Calculations on the (100) surface of CoBaTe2O8 in C2/m, no. 12 (thickness t = 8.4 Å) with HSE06 yield a magnetization M of 0.25 Bohr magnetons per atom.
With r²SCAN, we obtain for the (010) surface of Co3Fe2Mn in Cmmm, no. 65 (thickness t = 6.0 Å) a magnetization M of 2.42 Bohr magnetons per atom.
Calculations on the (10-10) surface of NiRh2 in P-3m1, no. 164 (thickness t = 9.1 Å) with r²SCAN yield a magnetization M of 0.46 Bohr magnetons per atom.
With rVV10, we obtain for a sheet of V2MnBr6 in C2/m (1 layer) (remark: not the ground state) a magnetization M of 1.22 Bohr magnetons per atom.
Calculations on FePt4Pd4 in I4/mmm with LDA yield a magnetization M of 0.59 Bohr magnetons per atom.
Calculations on the (010) surface of VZrS4 in Pc, no. 7 (thickness t = 18.1 Å) with r²SCAN yield a magnetization M of 0.17 Bohr magnetons per atom.
With PBEsol, we obtain for the (110) surface of SnNiRh2 in Fm-3m, no. 225 (thickness t = 6.5 Å) a magnetization M of 0.36 Bohr magnetons per atom.
With HSE06, we obtain for SnPd2Ti2 in R-3m, no. 166 a magnetization M of 0.45 Bohr magnetons per atom.